Calculated properties

| crystal | case | method | remark | result |
|---|---|---|---|---|
| pristine (100) surface of TiN | reaction Ru(tmm)(CO)3 → Ru(tmm)(CO)2* + CO* (Ru(tmm)(CO)3 = tricarbonyl(trimethylenemethane)ruthenium) at a full inhibitor layer of pentanenitrile (bound by BuCN → C5H8N* + ½ H2; 2.8 per nm²), 1.78 nm² supercell, gas pressure 10 Pa | transition-state theory on r2SCAN+rVV10 | not checked against measurements; from a constrained structure, not a true saddle; with estimated vibrations | log10 of the reverse rate constant in s⁻¹ at 250 °C 3.9 |
| native cobalt oxide, modelled as wurtzite CoO(0001) with 5.7 bridging OH/nm² | reaction Ru(tmm)(CO)3 → C7H5O3Ru* + H* (by C-H scission, and then H2O leaves to the gas; Ru(tmm)(CO)3 = tricarbonyl(trimethylenemethane)ruthenium) at a full inhibitor layer of aniline (bound by aniline + OH* → C6H6N* + H2O; 3.6 per nm²), less one molecule per cell,, 1.40 nm² supercell, gas pressure 10 Pa | transition-state theory on r2SCAN+rVV10 | not checked against measurements; an unconfirmed saddle; other bonds change too; with estimated vibrations | log10 of the reverse rate constant in s⁻¹ at 250 °C 12.5 |
| bare Cu(110) | reaction Ru(tmm)(CO)3 → C7H5O3Ru* + H* (by C-H scission; Ru(tmm)(CO)3 = tricarbonyl(trimethylenemethane)ruthenium), 1.08 nm² cell, gas at 10 Pa | transition-state theory on optB88-vdW//r2SCAN+rVV10 | r2SCAN+rVV10 missed its lab check on sticking probabilities; a higher saddle may lie on the way; with estimated vibrations | log10 of the reverse rate constant in s⁻¹ at 250 °C 9.1; log10 of the reactive sticking probability at 250 °C 0.0 |
| a-HfO₂ (6.7 OH/nm²) | reaction O-H* + HfCp(NMe2)3 → O-Hf(C5H5)(NMe2)2* + HNMe2 (HfCp(NMe2)3 = (cyclopentadienyl)tris(dimethylamido)hafnium) at a full inhibitor layer of 1,3-dimethylimidazol-2-ylidene (bound by IMe + H* → C5H9N2*; 0.8 per nm²), 1.19 nm² supercell, gas pressure 10 Pa | transition-state theory on ωB97M-V//r2SCAN+rVV10 | not checked against measurements; from a constrained structure, not a true saddle; one patch of a glass that a learned potential made; the rate leaves out the wait in a deeper state, so may be far too fast; the top may be a constrained point on the way into the layer; with estimated vibrations | log10 of the reverse rate constant in s⁻¹ at 250 °C -2.0; log10 of the reactive sticking probability at 250 °C -0.9 |
| clean (110) surface of tungsten | reaction MoOF4 → MoF4* + O* at a full inhibitor layer of butanethiol (bound by BuSH → C4H9S* + ½ H2; 6.1 per nm²), less one molecule per cell,, 1.48 nm² supercell, gas pressure 10 Pa | transition-state theory on r2SCAN+rVV10 | not checked against measurements; from a constrained structure, not a true saddle; the rate leaves out the wait in a deeper state, so may be far too fast; the reference layer relaxed to a lower form; the top may be a constrained point on the way into the layer; with estimated vibrations | log10 of the reverse rate constant in s⁻¹ at 400 °C -4.0; log10 of the reactive sticking probability at 400 °C 0.0 |
| bare tetragonal W2N(001), of the β-Mo2N type | reaction HfCl4 → HfCl3* + Cl*, 1.46 nm² cell, gas at 10 Pa | transition-state theory on optB88-vdW//r2SCAN+rVV10 | r2SCAN+rVV10 missed its lab check on sticking probabilities; a structure isn't fully relaxed; its electronic state is in doubt; the slab has a lower form | log10 of the reverse rate constant in s⁻¹ at 250 °C 11.3 |
| bare cubic TaN(100), distorted | reaction MoCl5 → MoCl4* + Cl*, 1.54 nm² cell, gas at 10 Pa | transition-state theory on rev-vdW-DF2//r2SCAN+rVV10 | this method missed its lab check on sticking probabilities; from a constrained structure, not a true saddle; the ideal slab's distortion is peculiar to this cell; with estimated vibrations | log10 of the reverse rate constant in s⁻¹ at 250 °C 2.2 |
| clean (0001) surface of ruthenium | reaction RuO4 → RuO3* + O* at a full inhibitor layer of butanoic acid (bound by nPrCOOH → C4H7O2* + ½ H2; 6.3 per nm²), less one molecule per cell,, 1.57 nm² supercell, gas pressure 10 Pa | transition-state theory on r2SCAN+rVV10 | not checked against measurements; from a constrained structure, not a true saddle; the inhibitors move aside, over an unknown barrier; the rate leaves out the wait in a deeper state, so may be far too fast; the top may be a constrained point on the way into the layer; with estimated vibrations | log10 of the reverse rate constant in s⁻¹ at 250 °C -33.7; log10 of the reactive sticking probability at 250 °C -0.5 |
| a-Al₂O₃ (7.2 OH/nm²) | reaction O-H* + Hf(OiPr)4 → O-Hf(OiPr)3* + iPrOH (Hf(OiPr)4 = tetraisopropoxohafnium), 2.22 nm² supercell, gas pressure 10 Pa | transition-state theory on r2SCAN+rVV10 | this method missed its lab check on sticking probabilities; a lower path may exist; one patch of a glass that a learned potential made; the slab has a lower form | log10 of the reverse rate constant in s⁻¹ at 250 °C 8.4 |
| bare Ir(111) | reaction Ru(EtCp)2 → C14H17Ru* + H* (by C-H scission; Ru(EtCp)2 = bis(ethylcyclopentadienyl)ruthenium), 1.02 nm² cell, gas at 10 Pa | transition-state theory on rev-vdW-DF2//r2SCAN+rVV10 | this method missed its lab check on sticking probabilities; a higher saddle may lie on the way; crowded by its periodic images; with estimated vibrations | log10 of the reverse rate constant in s⁻¹ at 250 °C 7.0; log10 of the reactive sticking probability at 250 °C 0.0 |
| bare Mo(110) | reaction C3H7Si* → C3H7* + Si* at a full inhibitor layer of trichloro(propyl)silane (bound by Si(nPr)Cl3 → SiC3H7* + 3 Cl*; 2.0 per nm²), 1.54 nm² cell | transition-state theory on optB88-vdW//r2SCAN+rVV10 | r2SCAN+rVV10 missed its lab check on layers' densities and losses; other bonds change too; the products may lie far above their lowest places; with estimated vibrations | log10 of the reverse rate constant in s⁻¹ at 250 °C 8.4 |
| clean (111) surface of platinum | reaction HfCl4 → HfCl3* + Cl* at a full inhibitor layer of trimethoxy(propyl)silane (bound by Si(nPr)(OMe)3 → SiC6H15O3* + ½ H2; 1.8 per nm²), 1.67 nm² supercell, gas pressure 10 Pa | transition-state theory on rev-vdW-DF2//r2SCAN+rVV10 | not checked against measurements; from a constrained structure, not a true saddle; the top may be a constrained point on the way into the layer; with estimated vibrations | log10 of the reverse rate constant in s⁻¹ at 250 °C 9.0 |
| OH-covered Cu₂O(100) (5.6 bridging OH per nm²), a model for native Cu oxide | reaction O-H* + MoO2(acac)2 → O-MoO2(acac)* + Hacac (MoO2(acac)2 = bis(acetylacetonato)dioxomolybdenum), 1.43 nm² supercell, gas pressure 10 Pa | transition-state theory on r2SCAN+rVV10 | this method missed its lab check on sticking probabilities; a lower path may exist; a structure isn't fully relaxed; crowded by its periodic images; the saddle covers only part of the step | log10 of the reverse rate constant in s⁻¹ at 250 °C 9.0 |
| amorphous SiO2 with 4.1 OH per nm² | reaction O-H* + Mn(iPr-amd)2 → O-Mn(iPr-amd)* + HiPr-amd (Mn(iPr-amd)2 = bis(N,N'-diisopropylacetamidinato)manganese) at a full inhibitor layer of (dimethylamino)trimethylsilane (bound by SiMe3(NMe2) + H* → SiC3H9* + C2H7N; 2.8 per nm²), less one molecule per cell,, 1.45 nm² cell, gas at 10 Pa | transition-state theory on HSE06-D3(BJ)//r2SCAN+rVV10 | not checked against measurements; one patch of a glass that a learned potential made; the slab has a lower form; with estimated vibrations | log10 of the reverse rate constant in s⁻¹ at 250 °C 4.5; log10 of the reactive sticking probability at 250 °C -7.6 |
| bare CoSi2(111), ending in a Si-Co-Si trilayer | reaction C5H14NSi* → CH3* + C4H11NSi* at a full inhibitor layer of (dimethylamino)trimethylsilane (bound by SiMe3(NMe2) → SiC5H14N* + H*; 2.7 per nm²), 1.10 nm² cell | transition-state theory on rev-vdW-DF2//r2SCAN+rVV10 | r2SCAN+rVV10 missed its lab check on layers' densities and losses; the products may lie far above their lowest places; with estimated vibrations | log10 of the reverse rate constant in s⁻¹ at 250 °C -7.0 |
| bare Co(0001) | reaction Ru(PhEt)(Et-chd) → Ru(Et-chd)* + PhEt* (Ru(PhEt)(Et-chd) = (1-ethyl-1,4-cyclohexadiene)(ethylbenzene)ruthenium), 1.47 nm² cell, gas at 10 Pa | transition-state theory on optB88-vdW//r2SCAN+rVV10 | r2SCAN+rVV10 missed its lab check on sticking probabilities; from a constrained structure, not a true saddle; with estimated vibrations | log10 of the reverse rate constant in s⁻¹ at 250 °C 5.5; log10 of the reactive sticking probability at 250 °C 0.0 |
| amorphous Si₂N₂O surface terminated with 1.7 NH₂, 3.4 OH and 3.4 NH groups per nm² | reaction O-H* + MoCl5 → O-MoCl4* + HCl, 1.18 nm² supercell, gas pressure 10 Pa | transition-state theory on r2SCAN+rVV10 | this method missed its lab check on sticking probabilities; its edge-sharing tetrahedra may be unusually reactive; one patch of a glass that a learned potential made; the products lie above the transition state; the saddle may be that of another motion; the slab has a lower form | log10 of the reverse rate constant in s⁻¹ at 250 °C 10.6; log10 of the reactive sticking probability at 250 °C 0.0 |
| (0001) facet of wurtzite-type ZnO bearing 5.6 bridging hydroxyl (OH) groups per square nanometer | reaction O-H* + HfCp(NMe2)3 → O-Hf(C5H5)(NMe2)2* + HNMe2 (HfCp(NMe2)3 = (cyclopentadienyl)tris(dimethylamido)hafnium), 1.08 nm² supercell, gas pressure 10 Pa | transition-state theory on optB88-vdW//r2SCAN+rVV10 | r2SCAN+rVV10 missed its lab check on sticking probabilities; a lower path may exist; a lower, reacted state exists; other bonds change too; the polar slab has an unscreened field | log10 of the reverse rate constant in s⁻¹ at 250 °C 8.3; log10 of the reactive sticking probability at 250 °C 0.0 |
| hydroxylated h-La₂O₃(0001) with 10.0 OH nm⁻² | reaction [C6H6N]* + HfCl4 → Cl* + [C6H6N]HfCl3 at a full inhibitor layer of aniline (bound by aniline + OH* → C6H6N* + H2O; 3.3 per nm²), 1.20 nm² supercell, gas pressure 10 Pa | transition-state theory on rev-vdW-DF2//r2SCAN+rVV10 | not checked against measurements; from a constrained structure, not a true saddle; in the adsorbed product the ligand only bridges to the surface; other bonds change too; the constraint may raise the top; the products lie above the transition state; the slab has a lower form; the surface has many forms, and lower ones may exist; with estimated vibrations | log10 of the reverse rate constant in s⁻¹ at 250 °C 4.1 |
| amorphous WO3 with 4.1 OH per nm² (a model of tungsten's native oxide), carrying the product of O-H* + Ru(EtCp)(NC4H4) → O-Ru(EtCp)* + pyrrole | reaction Ru(EtCp)* + H2 → RuH* + EtCpH, 1.46 nm² cell, gas at 10 Pa | transition-state theory on rev-vdW-DF2//r2SCAN+rVV10 | not checked against measurements; a lower path may exist; one patch of a glass that a learned potential made; the reference surface relaxed to a lower form; with estimated vibrations | log10 of the reverse rate constant in s⁻¹ at 250 °C 7.6 |
| Si₀.₅Ge₀.₅(100)-(2×1):H (1 H per dimer atom) | reaction MoOCl4 → MoCl4* + O*, 1.22 nm² supercell, gas pressure 10 Pa | transition-state theory on optB88-vdW//r2SCAN+rVV10 | r2SCAN+rVV10 missed its lab check on sticking probabilities; a higher saddle may lie on the way; one random arrangement of the alloy; other bonds change too; with estimated vibrations | log10 of the reverse rate constant in s⁻¹ at 250 °C 0.7 |
| β-Si₃N₄(0001) terminated with 6.0 Cl/nm² and 6.0 NH/nm² | reaction Cl* + RuO4 → RuO4Cl* (bound by one of its O in the place of that Cl), 1.50 nm² supercell, gas pressure 10 Pa | transition-state theory on HSE06-D3(BJ)//r2SCAN+rVV10 | r2SCAN+rVV10 missed its lab check on sticking probabilities; a lower path may exist; its electronic state is in doubt | log10 of the reverse rate constant in s⁻¹ at 250 °C -1.0 |
| non-crystalline RuO₂ skin on Ru(0001) carrying 3.8 OH groups per nm² (native oxide of ruthenium, modelled) | reaction O-H* + HfCp2Cl2 → O-Hf(C5H5)2Cl* + HCl (HfCp2Cl2 = dichlorobis(cyclopentadienyl)hafnium), 1.57 nm² supercell, gas pressure 10 Pa | transition-state theory on rev-vdW-DF2//r2SCAN+rVV10 | this method missed its lab check on sticking probabilities; a lower path may exist; its electronic state is in doubt; one patch of a glass that a learned potential made | log10 of the reverse rate constant in s⁻¹ at 250 °C 9.8; log10 of the reactive sticking probability at 250 °C -0.3 |
| AlN(0001), with NH2 on three in four of the top Al atoms and NH3 on the rest, carrying the product of N-H* + MoO2Br2 → N-MoO2Br* + HBr | reaction MoO2Br* + H2 → MoHO2* + HBr, 1.00 nm² cell, gas at 10 Pa | transition-state theory on r2SCAN+rVV10 | not checked against measurements; an unconfirmed saddle; the adsorbed by-product has given its proton to another atom; the polar slab has an unscreened field; the precursor's own reaction is doubtful; with estimated vibrations | log10 of the reverse rate constant in s⁻¹ at 250 °C 12.0 |